First-principles data

Q: What does r2SCAN on r2SCAN+rVV10 geometries give for an antipolar Pbca HfO2 (001) slab in vacuum (6 cation layers) (reference cell for hkl: 10.0 × 5.2 × 5.0 Å, O → NH substitutions per face: 2 per 52 Å²) (remark: not checked against measurements)?
A: The surface energy per unit area (mean of both faces, relative to the crystal and free NH3 and H2O at 0 K) is 2.35 J/m^2, the relative energy ΔE with the bulk m-phase (P21/c) and isolated NH3 and H2O at 0 K as reference states is 680.4 meV per cation, the E(parent bulk) − E(monoclinic P21/c bulk) is 44.1 meV per cation and the E(products) − E(reactants) per O replaced by NH when the bare slab reacts with NH3 and liberates H2O is 0.692 eV.

Q: What does DD-r2SCAN give for the complex formed by a vacant C site and Si-site Ga in 4H-carborundum (at the h site of Si and the k site of C, spin moment 0 μB in charge state +1 and 1 μB in charge state 0)?
A: The charge-state transition level (+/0) referenced to the VBM is 2.18 eV and the charge-state transition level (+/0) under the CBM is 1.33 eV.

Task: estimate the transition-state theory on HSE06-D3(BJ)//r2SCAN+rVV10 result for the etch step (*NH)2(*O)Si(OH) + HF(g) → (*NH)(*O)SiF(OH) + *NH2 (HF breaking the Si-N back bond, with a neighbouring group of the surface as the proton's relay) on amorphous Si2N2O with 1.7 NH2, 3.4 OH and 3.4 NH per nm² (at the Si that starts bonded to O at 1.62, O at 1.66, N at 1.70 and N at 1.73 Å, whose 1.70 Å bond breaks, 1.18 nm² cell) (remark: r2SCAN+rVV10 missed its lab check on barriers; a higher saddle may lie on the way; its edge-sharing tetrahedra may be unusually reactive; one patch of a glass that a learned potential made; one site of one small amorphous model; the surface is metastable, as it has a lower form).
Answer: log10(r/s⁻¹) for barrier crossing per vacant site from the gas at 1 Torr and 250 °C -5.6, log10(r/s⁻¹) for barrier crossing per vacant site from the gas at 1 Torr and 600 °C -2.4, log10 of the rate constant in s⁻¹ for reaction from the adsorbed state at 25 °C -14.6, log10 of the rate constant in s⁻¹ for reaction from the adsorbed state at 250 °C -3.0 and log10 of the rate constant in s⁻¹ for reaction from the adsorbed state at 600 °C 3.1

Task: estimate the HSE06 on r2SCAN geometries result for a Ga atom (bonded to 4 O; 3.50 Å from the defect) at an O vacancy (charge +2; the missing O was bonded to 2 In and 1 Zn; nearest metals Zn at 2.0 Å, In at 2.0 Å, In at 2.6 Å, Ga at 3.1 Å and Ga at 3.2 Å) in a-InGaZnO4 obtained at a quenching rate of 270 K ps⁻¹ (remark: such values missed their lab check; a learned potential made the glass).
Answer: nuclear quadrupole coupling constant C_Q of ⁷¹Ga 20.6 MHz

Task: estimate the transition-state theory on r2SCAN+rVV10 result for the reaction Ru(EtCp)2 → C14H17Ru* + H* (by C-H scission; Ru(EtCp)2 = bis(ethylcyclopentadienyl)ruthenium) at a full inhibitor layer of methanethiol (bound by MeSH → CH3S* + ½ H2; 6.3 per nm²) on bare Ru(0001) surface (lateral cell area 1.57 nm², under 10 Pa of gas) (remark: not checked against measurements; a spectator ligand has slipped on or left its metal; the inhibitors move aside, over an unknown barrier; with estimated vibrations).
Answer: Arrhenius activation energy of the reaction from the adsorbed state at 250 °C 3.05 eV, log10 of the first-order pre-exponential factor for reaction of the adsorbed species in s⁻¹ at 250 °C 12.8, log10 of the rate constant from the adsorbed state in s⁻¹ at 250 °C -16.6, log k_b (base 10, backward reaction, s⁻¹) at 250 °C 11.1 and log10 γ (γ = reaction probability per collision) at 250 °C -29.4

Q: What does PBEsol on r2SCAN geometries give for Sc substituting for Al at the (110) antiphase boundary in NiAl (nickel monoaluminide) (Pm-3m) (1/2[1-11] shift, after a sideways translation away from the ideal geometry) (remark: not checked against measurements)?
A: The ΔE_seg (site adjacent to the fault plane, nearest position, negative = segregation favored) is -0.117 eV.

Task: estimate the r2SCAN+rVV10 result for rutile TiO2 with 2 Y_Ti and 2 H_i per 8-f.u. cell (lowest arrangement found, stress-free, space group Ima2) (remark: not checked against measurements).
Answer: average Ti bond length 1.936 Å, minimum bond length around Ti 1.800 Å, effective coordination number (ECoN) of Ti 5.3, maximum atomic displacement of Ti relative to its ideal position 0.35 Å, average Y bond length 2.232 Å and minimum bond length around Y 2.207 Å

Task: estimate the LAK on r2SCAN geometries result for a Zn atom (bonded to 4 O; 3.73 Å from the defect) at interstitial H (charge -1; as a hydroxyl; nearest metals Zn at 2.2 Å, Zn at 2.3 Å, In at 2.5 Å, In at 2.6 Å and In at 2.6 Å) in amorphous InZnO_x (In/Zn = 1/3) (remark: such values missed their lab check; a learned potential made the glass; it may ionize in a larger cell; metals trap two of the electrons, and in HSE06 such forms are almost never as stable as charge +1; includes a lasting rearrangement of the glass).
Answer: C_Q (e²qQ/h) of ⁶⁷Zn 20.8 MHz

Q: What does DD-PBE0 on HSE06 geometries give for C on Al's site in wurtzite AlN (P63mc) (charge +2, spin 1/2, about Cs symmetry, nucleus: N with 4 Al at 1.87 to 1.91 Å, 2.89 Å from the atom with the most spin, mean of 2 alike)?
A: The isotropic ¹⁴N hfcc is 3.52 MHz, the axial part b of the ¹⁴N hyperfine interaction (A∥ = a_iso + 2b) is 2.27 MHz, the ¹⁴N NQCC is 0.07 MHz and the net spin within the atom's Voronoi cell is 0.039 electrons.

Q: What does r2SCAN+rVV10 give for a tetragonal P4mm BaTiO3(001) ferroelectric capacitor with Pt(001) electrodes under short-circuit boundary conditions (25 cation planes thick, ending in TiO2, fcc Pt strained to fit the film, abrupt single-domain model) (remark: this method missed its lab check; carriers spilled into the film in r2SCAN+rVV10, so barriers and fields reflect a pinned band edge, not the interface; includes any change in the interface's bonding)?
A: The change in electron Schottky barrier height on polarization reversal (P away from minus toward the electrode) is 0.60 eV, the ferroelectric modulation of the electron barrier height after scaling to a thick film (polarisation away from minus towards the electrode) is 0.72 eV and the effective screening length λ is 0.093 Å.

Q: What does transition-state theory on optB88-vdW//r2SCAN+rVV10 give for the reaction AcOH → OAc* + H* (by O-H scission, opening one of the surface's Si-O bonds; AcOH = acetic acid) on a-SiO2 with a surface OH coverage of 4.1 per nm² (lateral cell area 1.45 nm², under 10 Pa of gas) (remark: r2SCAN+rVV10 missed its lab check on sticking probabilities; a lower path may exist; one patch of a glass that a learned potential made; the product can fall back, so it assumes a further step that takes 1 s; the slab has a lower form; with estimated vibrations)?
A: The log10 of net reaction events per site per second at 150 °C, disregarding competing reactions is -5.7, the log10 of net reaction events per site per second at 250 °C, disregarding competing reactions is -6.5, the log10 of net reaction events per site per second at 350 °C, disregarding competing reactions is -7.8 and the log10 of net reaction events per site per second at 450 °C, disregarding competing reactions is -8.7.

Task: estimate the transition-state theory on r2SCAN+rVV10 result for the reaction O-H* + RuCpEt(CO)2 → O-RuEt(CO)2* + CpH (RuCpEt(CO)2 = dicarbonyl(cyclopentadienyl)(ethyl)ruthenium) on (0001) surface of β-Si3N4 with 6.0 OH and 6.0 NH groups per square nanometre (lateral cell area 1.50 nm², under 10 Pa of gas) (remark: this method missed its lab check on sticking probabilities; the slab has a lower form; with estimated vibrations).
Answer: log10 of the first-order pre-exponential factor for reaction of the adsorbed species in s⁻¹ at 250 °C 12.2 and log10 of the rate constant from the adsorbed state in s⁻¹ at 250 °C -2.4

Q: What does transition-state theory on PBE0-D3(BJ) give for the gas-phase reaction TeHEt → TeH2 + C2H4 (remark: not checked against measurements)?
A: The log10 k∞ (s⁻¹) at 200 °C is -8.5, the log10 k∞ (s⁻¹) at 300 °C is -4.5 and the log10 k∞ (s⁻¹) at 400 °C is -1.7.

Q: What does r2SCAN+rVV10//rev-vdW-DF2 give for atomic C adsorbed on Ni/Si-terminated NiSi(111) (remark: the same calculation in rev-vdW-DF2 missed its lab check; the surface itself rearranges)?
A: The E_form using CH4 gas and H2 gas as references is 1.93 eV.

Task: estimate the PBEsol ΔSCF on r2SCAN+rVV10 geometries result for a C atom (bonded to 2 H, N and C) of intact adsorbed HNEtMe on amorphous Al2O3 with 7.2 OH per nm² (coverage 0.90 per nm²) (remark: one small patch, and a learned potential made the glass; the surface is metastable, as it has a lower form).
Answer: C 1s XPS binding energy referred to the vacuum level of the surface before adsorption and calibrated to a single measured peak 291.20 eV

Q: What does DFT (r2SCAN) give for ZB Al0.67Sc0.33N containing 25% gallium (cation basis) (unstressed, disorder represented by a single Al20Sc16Ga12N48 quasirandom cell) (remark: the same calculation in HSE06 missed its lab check)?
A: The calculated bandgap energy (counting any defect levels) is 3.36 eV.

Task: estimate the r2SCAN-D4//PBE0-D3(BJ) result for the gas-phase reaction In(iPr-amd)3 + H2O → In(OH)(iPr-amd)2 + HiPr-amd (iPr-amd: N,N'-diisopropylacetamidinato) (remark: not checked against measurements).
Answer: reaction enthalpy change, ΔH_rxn (298 K) 41.8 kJ mol⁻¹

Task: estimate the r2SCAN+rVV10 result for the reaction Si-O + H2O → Si-OH + H-O of one molecule with one Si-O bond in glassy ZrSiO4 (at one 1.67 Å bond picked for a low transition state, with the attacked Si bonded to 4 O, and the leaving O to 1 Si and 2 Zr at angles of 98° and 105° to the bond, with the molecule beside it, before it reacts) (remark: a learned potential made the glass; other bonds change too).
Answer: Si(attacked)–O(leaving) distance 1.67 Å, interatomic distance from the attacked Si center to the O of the reacting molecule 3.36 Å, distance d(O–H) between the molecule's O and the H being transferred 0.99 Å and separation between the departing oxygen and the hydrogen being transferred 2.87 Å

Task: estimate the r2SCAN+rVV10 result for a single K adatom on free-standing graphene with a divacancy whose reconstruction gives three five-membered and three seven-membered rings (at the highest point of the minimum-energy path through the sheet).
Answer: atom–sheet distance, measured from the sheet's mid-plane 0.05 Å, QTAIM charge of K 0.77 e, m_Hirshfeld(K) 0.03 μB, total spin moment of the cell 1 μB, nearest-neighbor K–C distance 2.24 Å and E_def of the sheet 10.65 eV

Q: What does harmonic transition-state theory on rev-vdW-DF2 give for MoO2Cl2* → MoO2Cl* + Cl* on Mo(110) precovered with 7.1 CH3/nm² (A = 1.12 nm²) (remark: this method missed its lab check on clean surfaces' barriers; the layer rearranges into a higher form than its reference, and a lower one may exist; may be too fast, as any rise to the separated fragments isn't counted)?
A: The log10 of the forward rate constant in s⁻¹ at 200 °C is 10.1, the log10 of the forward rate constant in s⁻¹ at 300 °C is 10.5, the log10 of the forward rate constant in s⁻¹ at 400 °C is 10.9 and the log10(s_r) at 300 °C, with s_r the reactive sticking coefficient without blocking by the layer is 0.0.

Q: What does PBE0-D3(BJ)//ωB97X-D3(BJ) give for gaseous WFCl4 (name: tetrachlorofluorotungsten) (remark: not checked against measurements)?
A: The IP_vert is 8.88 eV, the AIE is 8.60 eV, the EA_vert is 2.86 eV, the adiabatic electron affinity EA_ad is 3.12 eV and the vertical photodetachment energy of the anion is 3.44 eV.

Q: What does RPBE on r2SCAN geometries give for Si migration by the vacancy mechanism in RuAl (Pm-3m) (on Al's site, paired with a vacancy of Al) (remark: not checked against measurements; a structure wasn't relaxed in its final electronic state; an upper bound; activation energies built on it missed their lab check)?
A: The 3D migration barrier is 2.85 eV and the E_saddle,max (solute hops) − E_min (solute–vacancy pair) is 2.48 eV.

Task: estimate the r2SCAN with semicore states result for an O atom (bonded to 3 In and 1 Ga at 1.94 to 2.30 Å) in amorphous multicomponent oxide with In, Ga and Zn cations in a mole ratio of 3:1:1 (quenched sample no. 2, free of defects) (remark: such values missed their lab check; a learned potential made the glass).
Answer: ¹⁷O NMR quadrupolar coupling parameter C_Q 2.13 MHz

Q: What does PBEsol on r2SCAN+rVV10 geometries give for Si_Al substitutional defect at the 180° DW on (21-30) in wz-AlN (stepped IDB* (a kink each 2½ cells), propagating through movement of those kinks, net defect charge +1, one defect in each 82 Å² of wall) (remark: not checked against measurements)?
A: The energy barrier for moving the defect-free domain wall over the same wall area is 0.940 eV.

Task: estimate the r2SCAN with HSE06 band edges result for Si on O's site in rutile TiO2 (P42/mnm) (with the pure elements as reservoirs) (remark: an unsure finite-size correction; not checked against measurements).
Answer: E_form (E_F at midgap) -3.61 eV and favored charge state for the Fermi level at the gap center 6 e

Task: estimate the one-shot HSE06 on r2SCAN+rVV10 orbitals and geometries result for a substrate-free HfO2 film 6 cation layers thick, cut parallel to the (101) plane of the tetragonal P42/nmc crystal (indexed on a 3.6 × 3.6 × 5.2 Å cell, bare, doped with 1 La for Hf and 1 F for O per 45 Å² cell, dopants in the outermost cation layer) (remark: not checked against measurements; the doped film is only metastable; the k-mesh can miss a band edge).
Answer: vacuum level on the side nearer the dopants minus the valence band edge energy 7.41 eV, ionization energy (IE) on the side opposite the dopants 7.90 eV, electron affinity of the surface near the dopants 1.48 eV, electron affinity (EA) at the face farther from the dopants 1.98 eV and calculated bandgap energy (counting any surface states) 5.92 eV

Task: estimate the TASK result for Heusler Au2ScAl (remark: not checked against measurements; the lattice has imaginary phonons at 295 K in one or more functionals).
Answer: areal ballistic conductance for transport normal to the (001) plane 0.698 ×10¹⁵ S/m², areal ballistic conductance for transport normal to the (110) plane 0.734 ×10¹⁵ S/m², areal ballistic conductance for transport normal to the (111) plane 0.782 ×10¹⁵ S/m² and orientation-averaged ballistic conductance per unit area 0.740 ×10¹⁵ S/m²

Task: estimate the binary-encounter-Bethe (BEB) theory on Hartree-Fock orbitals with an ωB97M-V threshold result for gaseous InEt2(hmds) (name: (bis(trimethylsilyl)amido)diethylindium (INCA-1)) (remark: not checked against measurements).
Answer: total electron-impact ionization cross section at the peak 40.3 Å² and position of the maximum in the electron ionisation cross-section 74 eV

Task: estimate the HSE06 on r2SCAN+rVV10 geometries result for a free-standing (001) film of 6 cation layers cut from tetragonal (P42/nmc) Hf0.5Zr0.5O2 (indexed on a 3.6 × 3.6 × 5.2 Å cell, Hf and Zr in alternate planes, with 2 H2O taken up on each face per 26 Å² cell) (remark: not checked against measurements; it may have no barrier to the lower form; only metastable).
Answer: E_form from bulk monoclinic P21/c and free molecular H2O at 0 K 107.3 meV per cation

Q: What does LAK with a full core hole on r2SCAN geometries give for an O atom (of a hydroxyl; neighbours Ga at 1.93 Å (which has 5 O), In at 2.12 Å (5 O); H at 0.993 Å; 0.99 Å from the defect) at interstitial H (charge +1; as a hydroxyl; nearest metals Ga at 2.4 Å, In at 2.6 Å, In at 2.6 Å, In at 2.9 Å and In at 3.2 Å) in amorphous InGaO_x (In/Ga = 1/1) (broadened by 1 eV, energy scale aligned to the experimental peak of ZnO) (remark: such values missed their lab check; a learned potential made the glass)?
A: The oxygen K-edge photoabsorption onset (defined by σ reaching 0.25 Mb) is 533.38 eV, the center of gravity of the O K-edge absorption from 528 to 548 eV is 539.54 eV, the O K-edge XAS peak position (1st of 2 peaks) is 538.5 eV and the O K-edge NEXAFS peak energy (2nd peak out of 2) is 546.6 eV.

Q: What does r2SCAN+rVV10 give for the etch step (*Si)2(*SiBr)SiBr + Br(g) → (*Si)(*SiBr)SiBr2 + *Si• (Br• breaking the Si-Si back bond) on Si(100)-(2×1), with one Br on each dimer atom (1.18 nm² cell) (remark: without the halogen atom's spin-orbit coupling)?
A: The zero-point vibrational energy correction to the adsorption energy before reaction is 0.01 eV.

Task: estimate the r2SCAN on r2SCAN+rVV10 geometries result for a C atom (bonded to 3 H and Al; one of 2 alike) of intact adsorbed AlMe2(OiPr) on bare TiN(100) (coverage 0.86 per nm²).
Answer: Bader effective charge of carbon in the ground state -0.76 e